Computed values

Task: estimate the PBEsol result for rhombohedral indium gallium zinc oxide (InGaZnO4) (space group R3m) (uniaxial strain ε = -1.5% along [0001]).
Answer: cell length a 3.334 Å, lattice constant c 25.42 Å, crystallographic density D_x 6.391 g/cc, nearest-neighbor distance averaged over all atoms 1.979 Å, shortest center-to-vertex distance in the O coordination polyhedron 1.925 Å and longest O bond length in the first coordination shell 2.195 Å
Measurements on InGaZnO4 (R-3m) find a density of 6.1 g/cm³ (single crystal, epitaxial film, X-ray reflectivity).

Q: What does PBEsol give for tetragonal strontium metaniobate (SrNb2O6) (space group P4/mmm) (+0.75% biaxial strain parallel to (001))?
A: The wavenumber of the lowest-lying optical phonon at the Brillouin zone centre (negative if imaginary) is -157.6 cm^-1, the average ε_∞ is 6.137, the polarization-averaged long-wavelength refractive index is 2.477 and the extraordinary minus ordinary refractive index is -0.024.

Q: What does Stillinger-Weber (force field) give for trigonal HgCd3S2Te2 (space group P3m1)?
A: The stiffness matrix element C44 is 22.30 GPa.

Q: What does revTPSS give for Pb4CdSeTe4 (space group R3m)?
A: The heat of formation is -0.39 eV per atom.